First-principles data

We ran r²SCAN on dilute fluorine at the carbon position in orthorhombic dimolybdenum carbide and found that its heat of solution at saturation is 4.45 eV and its change of volume is 4.6 Å³ per solute atom.
When the potassium vacancy in rhombohedral K4Er3ScO8 (potassium erbium scandium oxide) in #166 (Wyckoff site 3a, (x, y, z) = (0, 0, 0), atomic chemical potentials minimizing the defect formation energy) is calculated with r2SCAN with HSE06 band edges (remark: further charges may be stable), the formation energy with Fermi level at valence band top (charge 0) is 1.26 eV and the formation energy with Fermi level at valence band top (charge -1) is 2.19 eV.
We ran r2SCAN with HSE06 band edges on Zn on S's site in Zn3BeS4 in I-42m and found that its zero phonon line (hole capture at charge 0) is 2.15 eV, its relaxation energy (hole capture at charge 0) is 0.80 eV, its mean phonon energy (hole capture at charge 0) is 27 meV, its classical barrier to nonradiative capture (hole capture at charge 0) is 0.57 eV, its emission peak if radiative (hole capture at charge 0) is 1.35 eV and its emission width at 300 K (hole capture at charge 0) is 0.50 eV.
When O vacancy in SmOF in R-3m is calculated with r2SCAN with HSE06 band edges (remark: further charges may be stable; 4f levels left out), the transition level above valence band (+2/+1) is 3.77 eV, the transition level below conduction band (+2/+1) is 2.47 eV, the transition level above valence band (+1/0) is 4.52 eV, the transition level below conduction band (+1/0) is 1.72 eV, the transition level above valence band (0/-1) is 5.54 eV and the transition level below conduction band (0/-1) is 0.70 eV.
When the (110) monoclinic Cu2MgSiTeSe3 surface in #8 (outermost layer half a layer of Mg, subsurface Se, from the bulk band edges) is calculated with r²SCAN, the electron affinity is 4.38 eV.
We ran r²SCAN on the (001) orthorhombic Ta-Mo-Mn compound Ta6Mo5Mn surface in #71 (outermost layer Ta2Mo2, subsurface Ta2MoMn) and found that its surface energy is 2.97 J/m2.
When the (110) pyrite-type magnesium ditelluride surface (outermost layer Te, subsurface Mg (out of Mg2Te2) and Te, from the bulk band edges) is calculated with r2SCAN+rVV10, the electron affinity is 4.18 eV.
When the zinc vacancy in hexagonal zinc(II) oxide in #186 (growth environment in which the defect forms most readily, lattice site 2b (1/3, 2/3, 0.83)) is calculated with r2SCAN with HSE06 band edges (remark: further charges may be stable), the formation energy with Fermi level in mid gap is 3.79 eV.
We ran r²SCAN on nitrogen at the oxygen position neighboring silicon at the yttrium position in bixbyite yttria (remark: N_O–Si_Y(+5) has rearranged away from the named sites; N_O–Si_Y(+5) may not be converged) and found that its binding energy (positive if they attract) (N_O(+4) + Si_Y(+1) → N_O–Si_Y(+5)) is 0.82 eV.
When a germanium-on-phosphorus antisite defect in monoclinic Sr2AlGeP in #11 is calculated with r2SCAN+rVV10 with HSE06 band edges, the unpaired electrons (charge 0) is 1 and the unpaired electrons (charge -1) is 0.00.
We ran r²SCAN on the (10-10) hexagonal plutonium trichloride surface in #176 (outermost layer Cl, subsurface Cl and Pu) and found that its outer atoms move out from slab middle (Cl) is 0.02 Å.
We ran r2SCAN with HSE06 band edges on La on Ca's site in CaAgScS3 in P21/m (in the growth that favours it most) and found that its formation energy with Fermi level in mid gap is 0.25 eV.
When P on Ga's site in GaAlP2 in R3m is calculated with r2SCAN with HSE06 band edges, the emission width at 300 K (hole capture at charge +1) is 0.31 eV.
When the oxygen vacancy in tetragonal YCuOSe in #129 (in the growth regime where the defect forms most readily) is calculated with r2SCAN with HSE06 band edges (remark: further charges may be stable), the formation energy with Fermi level in mid gap is 2.53 eV.
We ran r2SCAN with HSE06 band edges on interstitial oxygen in tetragonal scheelite BVO and found that its transition level above valence band (+2/0) is 0.77 eV, its transition level below conduction band (+2/0) is 2.52 eV, its transition level above valence band (0/-2) is 1.58 eV and its transition level below conduction band (0/-2) is 1.71 eV.
We ran HSE on O vacancy in MgS2O7 in P-1 (site 2i at 0.22 0.52 0.86) (remark: From another starting structure this defect rearranged the whole cell, so a lower form exists, its energies are upper limits, and its levels may be wrong) and found that its transition level above valence band (-1/-2) is 5.79 eV and its transition level below conduction band (-1/-2) is 2.07 eV.